Simulation summary

Crystal; Functional; Remark; Shortest W-N bond length (center to ligand) [Å]; Maximum centre–ligand W–N bond distance [Å]; IAO atomic charge at the W centre [e]; Bader charge of the central W atom [e]; Separation of the two central atoms [Å]
gaseous [W(NMe2)5]2; PBE0-D3(BJ); a ground state's spin is unsure; 1.952; 2.015; 1.49; 2.45; 6.181